Simulation summary

| crystal | space group | system | functional | result |
|---|---|---|---|---|
| Mo4Nb | R-3m | (12-35)-oriented surface | r2SCAN | E_surf 3.06 J/m2 |
| BaP3 | C2/m | - | HSE06 | calculated bandgap energy 1.20 eV |